Computed values

Compound  Case  Theory  Remark  Thermochemical threshold energy at 0 K [eV]
gas-phase reaction e + SnH3(NCO) → SnH2(NCO) + H⁺ + 2e  -  CCSD(T)//ωB97X-D3(BJ)  not checked against measurements  16.79
gas-phase dissociative ionization e⁻ + BBr3(thf) → BBr2(thf)⁺ + Br + 2 e⁻  thf: tetrahydrofuran  B2GP-PLYP-D3(BJ)//ωB97X-D3(BJ)  not checked against measurements  9.02
the gas-phase dissociative ionization e⁻ + 1,3-C4F6 → CF2CFCFCF + F⁺ + 2 e⁻  parent molecule: hexafluoro-1,3-butadiene  CCSD(T)//ωB97X-D3(BJ)  -  22.79
gas-phase dissociative electron attachment e⁻ + TaMe → Ta + CH3⁻  -  r2SCAN-D4//ωB97X-D3(BJ)  not checked against measurements; an atom's spin-orbit lowering may be too small  2.62
the gas-phase dissociative ionization e⁻ + CH2=CMeCOOMe → CH3C(CH2)C(O)OCH2⁺ + H + 2 e⁻  parent molecule: methyl methacrylate  CCSD(T)//ωB97X-D3(BJ)  -  11.25
gas-phase ion-pair formation e⁻ + LuMe3 → LuMe2⁺ + CH3⁻ + e⁻  -  r2SCAN-D4//ωB97X-D3(BJ)  not checked against measurements  8.72
gas-phase dissociative electron attachment e⁻ + MoCp2Cl2 → MoCp2Cl + Cl⁻  -  r2SCAN-D4//ωB97X-D3(BJ)  not checked against measurements  -0.62
gas-phase dissociative electron attachment e⁻ + 4-CF3C6H4NH2 → C7H4F3⁻ (SMILES FC(F)(F)c1cc[c]cc1) + NH2  parent molecule: 4-(trifluoromethyl)aniline  B2GP-PLYP-D3(BJ)//ωB97X-D3(BJ)  not checked against measurements  2.95
gas-phase dissociative ionization e⁻ + Ir(Me-amd)2 → Ir(Me-amd) + Me-amd⁺ (rearranged) + 2 e⁻  Me-amd: N,N'-dimethylacetamidinato  PBE0-D3(BJ)//ωB97X-D3(BJ)  not checked against measurements  13.23
gas-phase dissociative electron attachment e⁻ + SnMe2(iPr) → SnMe(iPr) + CH3⁻  -  ωB97M-V//ωB97X-D3(BJ)  not checked against measurements  1.69
gas-phase electron-impact dissociative ionization e + CuCl(OH) → Cu(OH)⁺ + Cl + 2e  -  ωB97M-V//ωB97X-D3(BJ)  not checked against measurements  12.31
the gas-phase dissociative electron attachment e⁻ + Hf(EtCp)(NMe2)3 → Hf(NMe2)3 + EtCp⁻  -  PBE0-D3(BJ)//ωB97X-D3(BJ)  not checked against measurements  2.57
gas-phase dissociative electron attachment e⁻ + SiMeF2 → SiMeF⁻ + F  -  PBE0-D3(BJ)//ωB97X-D3(BJ)  not checked against measurements  4.70
the gas-phase dissociative ionization e⁻ + ZrCl3Br → ZrCl3 + Br⁺ + 2 e⁻  -  ωB97M-V//ωB97X-D3(BJ)  not checked against measurements  15.80
gas-phase ion-pair formation e⁻ + norbornadiene → C7H7⁺ (SMILES C1=CC2C=C[C]1C2) + H⁻ + e⁻  parent molecule: bicyclo[2.2.1]hepta-2,5-diene  r2SCAN-D4//ωB97X-D3(BJ)  not checked against measurements  11.14
gas-phase DEA channel SiH3(CH=CH2) + e⁻ → C2H3⁻ + SiH3  -  CCSD(T)//ωB97X-D3(BJ)  not checked against measurements  3.40